* antipolar orthorhombic (Pbca) ZrO2 with Ce on 6.25% of the cation sites, clamped to the polar phase's (111) plane at +1% biaxial strain, in its own lowest orientation, one quasi-random Zr30Ce2O64 cell: r2SCAN (remark: not checked against measurements) relative energy (polar Pca2_1 film = 0) -2.2 meV per formula unit
* P21/c HfO2 with 12.5% of the cations replaced by Y, charge-balanced by O vacancies at 3.12% site concentration, film constrained in plane to the (001) net of the polar phase, biaxially strained by -2%, own lowest-energy orientation, alloy modeled by one Hf28Y4O62 SQS: r2SCAN+rVV10 (remark: not checked against measurements) relative energy (polar Pca2_1 film = 0) -4.7 meV per formula unit
* polar o-ZrO2 with 6.25% of the cations replaced by La and 1.56% of the O sites left vacant as compensation, film constrained in plane to the (001) net of the polar phase, biaxially strained by +1%, own lowest-energy orientation, alloy modeled by one Zr30La2O63 SQS: r2SCAN (remark: not checked against measurements) relative energy (polar Pca2_1 film = 0) -5.1 meV per formula unit
* yttrium-doped tetragonal Hf0.5Zr0.5O2 (space group P42/nmc) with Y on 12.5% of its cation sites and compensating vacancies on 3.12% of its O sites, film constrained in plane to the (111) net of the polar phase, biaxially strained by 0%, own lowest-energy orientation, alloy modeled by one Hf14Zr14Y4O62 SQS: HSE06 on r2SCAN+rVV10 geometries (remark: the same calculation in r2SCAN+rVV10 missed its lab check; the tetragonal cell is distorted, and is tetragonal only on average) relative energy (polar Pca2_1 film = 0) -15.8 meV per formula unit